DFT-PBE gives trigonal Zr<sub>4</sub>Al<sub>2</sub>CO (P-3m1) a total density of states (TDOS) at E<sub>F</sub> of 0.465 states/eV per atom.
DFT-PBEsol gives LaWAs3 (R-3c) (remark: doubtful) a density of states within about 0.2 eV of the Fermi energy of 0.457 states/eV per atom.
DFT (LDA) predicts that monoclinic Br<sub>2</sub>Cl<sub>3</sub>F<sub>3</sub> (Cm) (-2.4% uniaxial strain along [010]) (remark: doubtful: it relaxed to a cell whose proportions differ from the given one's by over 8%) has a theoretical electronic band gap of 1.24 eV.
DFT (r2SCAN) gives tetragonal Pb<sub>2</sub>SeTe (P4mm) (-0.5% uniaxial strain along [001]) (remark: without LO-TO splitting) a highest optical phonon frequency at Γ of 104 cm⁻¹.
PBE+D3(BJ) gives trigonal SnGeSe<sub>4</sub> (P-3m1) a lowest q = 0 optical phonon frequency ν<sub>opt</sub> (minus sign if imaginary) of 32.31 cm⁻¹.
PET-OMat-S+D3(BJ) (machine-learned potential) predicts that cubic Cs<sub>2</sub>HfCl<sub>6</sub> (cesium hafnium chloride) (Fm-3m) has a v<sub>L</sub> (polycrystal) of 2.418 km s⁻¹, a shear sound speed (polycrystalline) of 1.171 km s⁻¹ and a θ<sub>D</sub> from elastic constants of 124.2 K.
LAK predicts that orthorhombic TiWAl (Fmm2) (-1.6% uniaxial strain along [010]) has a density of states within about 0.2 eV of the Fermi energy of 0.738 states/eV per atom.
MACE-MPA-0 (machine-learned potential) gives tetragonal TiVO<sub>4</sub> (I-4m2) an elastic stiffness coefficient c<sub>11</sub> of 193.2 GPa, an elastic stiffness coefficient c<sub>12</sub> of 223.7 GPa, an elastic stiffness coefficient c<sub>13</sub> of 133.6 GPa, an elastic stiffness coefficient c<sub>33</sub> of 183.8 GPa and an elastic stiffness coefficient c<sub>44</sub> of 9.77 GPa.